{"formula": "Mo4ReSi3", "sg": "I4/mcm", "xc": "isotropic Eliashberg theory in r²SCAN", "superconducting temperature by isotropic Eliashberg theory [K]": 7.2}
{"formula": "Pd2Te3", "sg": "P63/mmc", "case": "spin-orbit: if heavy", "xc": "Eliashberg theory (on r²SCAN's linear response, with PBEsol's spin-orbit correction)", "superconducting temperature by isotropic Eliashberg theory [K]": 2.5, "superconducting temperature by anisotropic Eliashberg theory in r2SCAN, with any correction for spin-orbit coupling [K]": 2.7, "electron-phonon coupling λ": 0.69, "logarithmic mean energy of the phonons that couple in r2SCAN, with any correction for spin-orbit coupling [meV]": 9.1, "Sommerfeld coefficient γ in r2SCAN, with any correction for spin-orbit coupling [mJ/(mol K²)]": 10.64, "London penetration depth without defects in r2SCAN, with any correction for spin-orbit coupling [nm]": 61}
{"formula": "LaRhSi", "sg": "P2₁3, No. 198", "case": "spin-orbit: if heavy", "xc": "isotropic Eliashberg theory in r²SCAN", "superconducting temperature by isotropic Eliashberg theory [K]": 0.0, "experiment": "superconducting temperature 4.35 K (cubic)"}
{"formula": "CoMoTe₄", "sg": "R3m, No. 160", "case": "spin-orbit: if heavy", "xc": "Eliashberg theory (on r²SCAN's linear response, with PBEsol's spin-orbit correction)", "superconducting temperature by isotropic Eliashberg theory [K]": 3.4, "superconducting temperature by anisotropic Eliashberg theory in r2SCAN, with any correction for spin-orbit coupling [K]": 3.3, "electron-phonon coupling λ": 0.82, "logarithmic mean energy of the phonons that couple in r2SCAN, with any correction for spin-orbit coupling [meV]": 8.2, "Sommerfeld coefficient γ in r2SCAN, with any correction for spin-orbit coupling [mJ/(mol K²)]": 7.94, "London penetration depth without defects in r2SCAN, with any correction for spin-orbit coupling [nm]": 123}
{"formula": "Sc₂VMoC₄", "sg": "R3̄m, No. 166", "xc": "isotropic Eliashberg theory in PBEsol", "superconducting temperature by isotropic Eliashberg theory [K]": 1.0}
{"formula": "Ti₃B₂N₂", "sg": "R3̄m, No. 166", "xc": "isotropic Eliashberg theory in r²SCAN", "superconducting temperature by isotropic Eliashberg theory [K]": 0.2}
{"formula": "MgHg₂", "sg": "I4/mmm, No. 139", "case": "spin-orbit: if heavy", "xc": "Eliashberg theory (on r²SCAN's linear response, with PBEsol's spin-orbit correction)", "superconducting temperature by isotropic Eliashberg theory [K]": 1.1, "superconducting temperature by anisotropic Eliashberg theory in r2SCAN, with any correction for spin-orbit coupling [K]": 1.2, "electron-phonon coupling λ": 0.66, "logarithmic mean energy of the phonons that couple in r2SCAN, with any correction for spin-orbit coupling [meV]": 5.2, "Sommerfeld coefficient γ in r2SCAN, with any correction for spin-orbit coupling [mJ/(mol K²)]": 3.14, "London penetration depth without defects in r2SCAN, with any correction for spin-orbit coupling [nm]": 39, "experiment": "superconducting temperature 4 K (tI6 (MoSi2))"}
{"formula": "LaY₂Mg", "sg": "R3̄m, No. 166", "case": "spin-orbit: if heavy", "xc": "isotropic Eliashberg theory in r²SCAN", "superconducting temperature by isotropic Eliashberg theory [K]": 2.3}
{"formula": "Y₂ScAlN", "sg": "P4/mmm, No. 123", "case": "spin-orbit: if heavy", "xc": "isotropic Eliashberg theory in r²SCAN", "superconducting temperature by isotropic Eliashberg theory [K]": 0.0}
{"formula": "Pd₅BH₄", "sg": "C2/m, No. 12", "xc": "isotropic Eliashberg theory in PBEsol", "superconducting temperature by isotropic Eliashberg theory [K]": 0.5}
{"formula": "Li2AlB2", "sg": "R-3m", "xc": "isotropic Eliashberg theory in PBEsol", "superconducting temperature by isotropic Eliashberg theory [K]": 6.9}
{"formula": "Tc₅Si₃", "sg": "P4/mmm, No. 123", "case": "spin-orbit: if heavy", "xc": "isotropic Eliashberg theory in r²SCAN", "superconducting temperature by isotropic Eliashberg theory [K]": 1.8}
{"formula": "Ti₈C₃N₄", "sg": "C2/m, No. 12", "xc": "isotropic Eliashberg theory in r²SCAN", "superconducting temperature by isotropic Eliashberg theory [K]": 0.0}
{"formula": "V₆GeAs", "sg": "Pm3̄, No. 200", "case": "spin-orbit: if heavy", "xc": "isotropic Eliashberg theory in r²SCAN", "superconducting temperature by isotropic Eliashberg theory [K]": 13.9}
{"formula": "CaC6", "sg": "P63/mmc", "case": "spin-orbit: if heavy", "xc": "isotropic Eliashberg theory in r²SCAN", "superconducting temperature by isotropic Eliashberg theory [K]": 13.8, "experiment": "CaC6 (R-3m): superconducting temperature 11.5 K (highest reported value)"}
{"formula": "Sc₃SnB", "sg": "Pm3̄m, No. 221", "case": "spin-orbit: if heavy", "xc": "Eliashberg theory (on r²SCAN's linear response, with PBEsol's spin-orbit correction)", "superconducting temperature by isotropic Eliashberg theory [K]": 0.0, "superconducting temperature by anisotropic Eliashberg theory in r2SCAN, with any correction for spin-orbit coupling [K]": 0.0, "electron-phonon coupling λ": 0.16, "logarithmic mean energy of the phonons that couple in r2SCAN, with any correction for spin-orbit coupling [meV]": 27.8, "Sommerfeld coefficient γ in r2SCAN, with any correction for spin-orbit coupling [mJ/(mol K²)]": 3.66, "product of λ and the phonons' mean square energy in r2SCAN, with any correction for spin-orbit coupling [meV²]": 244}